{"formula": "zinc-blende GeSi", "sg": "F-43m, #216", "case": "substitutional Ag impurity at the Ge site (Ag_Ge)", "xc": "DFT-r2SCAN", "remark": "this charge state isn't settled", "nearest-neighbour distance dNN of Ag (neighbour: Si), charge +1 [Å]": 2.40, "displacement of Ag from the lattice site in charge state +1 [Å]": 0.16}